HSE06-D3(BJ)//r²SCAN+rVV10 with a ωB97M-V cluster correction predicts that the reaction MoCl5 → MoCl4(CH3)* + Cl* (in which the surface's Si-C bond parts, with what it took from the surface in brackets) on amorphous SiO2 functionalized with 4.1 Si-CH3 groups per square nanometer (surface cell area 1.45 nm²) (remark: not checked against measurements; may include the release of crowding strain; one patch of a glass that a learned potential made; the slab may have a lower form) has a reaction energy with the products still adsorbed, referenced to the separated reactants of -0.80 eV.

HSE06-D3(BJ)//r²SCAN+rVV10 predicts that the etch step (*Ge)2(*SiH)GeH + H2O2(g) → (*Ge)(*SiH)GeH(OH) + *Ge(OH) (H2O2 breaking the Ge-Ge back bond) on Si0.5Ge0.5(100)-(2×1) with its dimer atoms each bearing one H (1.22 nm² supercell) (remark: not checked against measurements; one random arrangement of the alloy) has an adsorption energy before reaction (negative if bound) of -0.27 eV and an E_rxn at the lowest-energy site found, separated reactants → product of -2.71 eV.

harmonic transition-state theory on r²SCAN+rVV10//rev-vdW-DF2 gives the reaction CH3C(C)C(CC)CHCHCC* → CH3C(C)C(C)CHCHCC* + C* on Ru(0001) (remark: the same calculation in rev-vdW-DF2 missed its lab check on barriers) a log10 of the forward rate constant in s⁻¹ at 200 °C of 0.7, a log10 of the forward rate constant in s⁻¹ at 300 °C of 2.9, a log10 of the forward rate constant in s⁻¹ at 400 °C of 4.5 and a log10 of the reverse rate constant in s⁻¹ at 300 °C, per site at unit coverages of -2.3.

PBE0-D3(BJ) on r²SCAN+rVV10 geometries predicts that the reaction Si-H + H2 → Si-H + H2 of one molecule with one Si-H bond in amorphous hydrogenated silicon nitride (SiN:H) with 20 atomic percent hydrogen (simulation cell Si44N62H26) (mean of representative bonds, n = 3) (remark: the same calculation in r2SCAN+rVV10 missed its lab check on reaction energies; the glass is a bond-switching model; an exchange, so it measures only a rearrangement of the glass) has an energy of reaction (referenced to the free gas and pristine glass, with the byproduct desorbed to the gas phase, negative when favorable) of 0.00 eV.

TASK on r²SCAN geometries predicts that 3.0×10²¹ cm⁻³ Sn-doped SiC (polytype 4H, P63mc, Si-site dopant fraction 6.25%) (r2SCAN cell dimensions of the dopant-free crystal, periodic neutral dopants, h site 4-fold coordinated by C, local point group 3m, spin-orbit effects excluded) (remark: not checked against measurements; another form is close in energy, and other methods may prefer it) has a number of delocalized host-band carriers per dopant atom of 0.00.

transition-state theory on rev-vdW-DF2//r²SCAN+rVV10 gives butanethiol adsorbed on a-Ta2O5 with an OH site density of 4.7 sites/nm² (surface cell area 1.27 nm²) (remark: not checked against measurements; one patch of a glass that a learned potential made; the slab has a lower form) an Arrhenius activation energy of molecular desorption at 250 °C of 1.02 eV, a log10 of the rate coefficient for molecular desorption in s⁻¹ at 150 °C of 6.0, a log10 of the rate coefficient for molecular desorption in s⁻¹ at 250 °C of 8.4, a log10 of the rate coefficient for molecular desorption in s⁻¹ at 350 °C of 9.9 and a log10 of the rate coefficient for molecular desorption in s⁻¹ at 450 °C of 11.0.

r²SCAN+rVV10 gives an inhibitor layer of aniline (bound by aniline → aniline*) on clean iridium (111) surface (in-plane cell area 1.59 nm², areal density of 0.6 molecules/nm²) a work function (WF) of 4.42 eV.

optB88-vdW//rev-vdW-DF2 gives *MoO2 → *MoO + *O over Mo(111) (remark: this method puts whole depositions too far uphill) a ΔrE for separately adsorbed species of 0.49 eV.

r²SCAN+rVV10 predicts that a free-standing (111) film of 5 cation layers cut from polar orthorhombic (Pca21) HfO2 (polar axis c, at +3% biaxial strain, bare) (remark: not checked against measurements; includes the effect of the field from its faces' net charge) has a surface excess energy per unit area, averaged over both sides and referenced to the equally strained crystal of 1.783 J m⁻² and an excess energy over the strain-free bulk monoclinic polymorph (P21/c) of 643.1 meV per cation.

DFT-PBEsol predicts that HfCo3B2 (P6/mmm) (geometry optimized at the r²SCAN level) (remark: the lattice has imaginary phonons at 295 K in one or more functionals) has a ballistic-limit conductance per cross-sectional area, current crossing the (0001) plane of 0.966 ×10¹⁵ S/m², a ballistic-limit conductance per cross-sectional area, current crossing the (10-10) plane of 0.390 ×10¹⁵ S/m², a ballistic-limit conductance per cross-sectional area, current crossing the (11-20) plane of 0.388 ×10¹⁵ S/m² and a ballistic-limit conductance per cross-sectional area, current crossing the (10-11) plane of 0.849 ×10¹⁵ S/m².

rev-vdW-DF2 predicts that Co_W in free-standing monolayer 2H-WSe2 (remark: a lower bound, as the guest's own compounds aren't counted; not checked against measurements) has an uncharged-defect formation energy (W-rich, μ_Co from bulk hcp Co) of 2.99 eV and an uncharged-defect formation energy (Se-rich, μ_Co from bulk hcp Co) of 1.50 eV.

r²SCAN with half a core hole predicts that an O atom (neighbours Zn at 1.96 Å (which has 4 O), In at 2.17 Å (6 O), In at 2.26 Å (6 O), In at 2.28 Å (6 O)) in amorphous mixed oxide of indium, gallium and zinc in the atomic proportions 5:1:3 (defect-free quenched configuration #1, spectral broadening 1 eV, measured ZnO peak used as the energy calibration standard) (remark: not checked against measurements; a learned potential made the glass) has an O K-edge absorption intensity at the top of peak 1 of 4 (as a cross section) of 1.47 Mb, an O K-edge XAS peak cross-section (peak 2 of 4) of 0.76 Mb, a photoabsorption cross-section σ at the 3rd of 4 O K-edge peaks of 0.84 Mb and a σ_abs at the 4th of 4 O K-edge maxima of 0.69 Mb.

a mean-field microkinetic model on rev-vdW-DF2 (worse than guessing on published processes) predicts that the three-step Co(acac)2/SiCl4/H2 thermal ALD process for CoSi2 on Si-terminated CoSi2(111) (doses: 10 Pa for 2 s then 100 Pa for 10 s then 100 Pa for 10 s, with 5 s purges, acac: acetylacetonate) (remark: this model missed its lab check; growth from the precursor alone may be false; the model has no sink for the precursor's carbon, so any that stays limits growth; saturation is unsure, as dense layers rebuild the surface; no growth of CoSi2, with solid SiO2 favoured; that may be false, as this functional puts deposition too far uphill) has a net GPC (Co, 100 °C) of 0.00 atoms/nm², a net GPC (Si, 100 °C) of 0.00 atoms/nm², a net GPC (Co, 200 °C) of 0.00 atoms/nm² and a net GPC (Si, 200 °C) of 0.00 atoms/nm².

r²SCAN+rVV10 predicts that a freestanding (110)-oriented monoclinic Hf0.5Zr0.5O2 (P21/c) thin film with a thickness of 7 cation layers (bare, with alternating planes of hafnium and zirconium) (remark: not checked against measurements) has an average cation Bader charge in cation layer 7 (counted from the surface with the higher vacuum level) of 2.58 e.

a collision-limit estimate on ωB97M(2)//PBE0-D3(BJ) predicts that the gas-phase reaction BMe2(OMe) → BMe2 + OMe (remark: not checked against measurements) has an upper-bound log10 k(p→∞) at 200 °C, with k in s⁻¹ of -44.0, an upper-bound log10 k(p→∞) at 300 °C, with k in s⁻¹ of -33.0 and an upper-bound log10 k(p→∞) at 400 °C, with k in s⁻¹ of -25.2.

transition-state theory on r²SCAN+rVV10 gives the reaction O-[C4H12NSi]* + Hf(NMe2)4 → O-Hf(NMe2)3* + [C4H12NSi]NMe2 (Hf(NMe2)4 = tetrakis(dimethylamido)hafnium) at a full inhibitor layer of bis(dimethylamino)dimethylsilane (bound by SiMe2(NMe2)2 + H* → SiC4H12N* + C2H7N; 2.0 per nm²) on β-Si3N4(0001) with 6.0 × 10¹⁴ cm⁻² OH and 6.0 × 10¹⁴ cm⁻² NH (1.50 nm² supercell, gas pressure 10 Pa) (remark: not checked against measurements; from a constrained structure, not a true saddle; the slab has a lower form; with estimated vibrations) a log10 of the pre-exponential factor for the reaction from the adsorbed state in s⁻¹ at 250 °C of 12.4 and a log10 k_fwd (k_fwd in s⁻¹, adsorbed reactant) at 250 °C of -20.4.

ωB97X-D3(BJ) predicts that gaseous SiF2Br⁺ (singlet, cation of: bromodifluorosilyl radical) has a vibrational wavenumber in the harmonic approximation (mode 1 out of 6, lowest first) of 205 cm-1, a vibrational wavenumber in the harmonic approximation (mode 2 out of 6, lowest first) of 274 cm-1, a vibrational wavenumber in the harmonic approximation (mode 3 out of 6, lowest first) of 298 cm-1, a vibrational wavenumber in the harmonic approximation (mode 4 out of 6, lowest first) of 513 cm-1, a vibrational wavenumber in the harmonic approximation (mode 5 out of 6, lowest first) of 1015 cm-1 and a vibrational wavenumber in the harmonic approximation (mode 6 out of 6, lowest first) of 1140 cm-1.

rev-vdW-DF2 predicts that scission of SiHCl3* into SiCl3* and H* on the (011) face of IrSi terminated by Si (axes b < a < c) has a silicon-hydrogen distance in the activated complex (bond being broken) of 1.56 Å, a ν‡ (magnitude of the imaginary frequency, fixed slab) of 60 cm-1, a transition-state net Bader charge of the adsorbate of -0.04 e and a ZPE correction to the forward barrier of -0.01 eV.

r²SCAN+rVV10 predicts that a shorted capacitor of wurtzite ZnO (0001) between Nb-ended NbN(111) electrodes (8 cation planes thick, rock-salt NbN strained to fit the film, single domain) (remark: not checked against measurements; an interface reacted; carriers spilled into the film in r2SCAN+rVV10, so barriers and fields reflect a pinned band edge, not the interface) has an out-of-plane electric field in the film (negative when opposite to the polarization) of 5.7 MV/cm.

HSE06 ΔSCF on r²SCAN geometries gives a Ga atom (neighbours O at 1.81, 1.81, 1.85 and 1.94 Å; nearest metal Zn at 3.02 Å; 2.34 Å from the defect) at interstitial H (charge +1; as a hydroxyl; nearest metals Ga at 2.3 Å, Zn at 2.6 Å, In at 2.6 Å, Zn at 3.1 Å and Zn at 3.4 Å) in amorphous InGaZnO4 of low density (5.24 g/cm³) (remark: not checked against measurements; a learned potential made the glass; without the cell's charged background, about 0.2 eV higher per unit of positive charge) a Ga 2p XPS binding energy shift vs. the mean over Ga atoms in the defect-free film of -0.02 eV.

harmonic transition-state theory on r²SCAN+rVV10//rev-vdW-DF2 predicts that *CHCHCHCHCCHC → *CCHCHCHCCHC + *H over Rh(111) (remark: the same calculation in rev-vdW-DF2 missed its lab check on barriers; the slab's lower magnetic state isn't used) has a log10 of the forward rate constant in s⁻¹ at 200 °C of 10.4, a log10 of the forward rate constant in s⁻¹ at 300 °C of 10.9, a log10 of the forward rate constant in s⁻¹ at 400 °C of 11.3 and a log10 of the reverse rate constant in s⁻¹ at 300 °C, per site at unit coverages of 7.5.

r²SCAN+rVV10 predicts that the band of the Si-H stretch of SiH bonded to three Si (3 modes per cell) at the reacting site after the step N-H* + HfCl4 → N-HfCl3* + HCl on Si(100)-(2×1) with coadsorbed NH2 and H (one pair per dimer, all NH2 along one edge of the dimer row) (1.2 nm² surface cell) (remark: the product may have lower forms) has a harmonic wavenumber of the lowest mode in the band of 2165 cm-1 and a maximum harmonic wavenumber among the band's modes of 2184 cm-1.

r²SCAN+rVV10 predicts that the reaction [CH3S]* + Mo(CO)6 → [CH3S]Mo(CO)5* + CO at a full inhibitor layer of methanethiol (bound by MeSH + OH* → CH3S* + H2O; 4.5 per nm²), less one molecule per cell, on a-Al2O3 with an OH site density of 7.2 sites/nm² (surface cell area 1.11 nm²) (remark: an unconfirmed saddle; one patch of a glass that a learned potential made; the slab has a lower form) has a Mo–S distance of the forming or breaking bond in the activated complex of 3.15 Å and a Mo–C distance of the forming or breaking bond in the activated complex of 2.73 Å.

rev-vdW-DF2//r²SCAN+rVV10 predicts that the reaction Sc (adatom) + In (top layer) → Sc (top layer) + In (adatom) (an adatom's exchange into the top layer) on adsorbate-free InN(11-20) (1.40 nm² supercell) (remark: not checked against measurements) has an energy change of the reaction of -3.34 eV.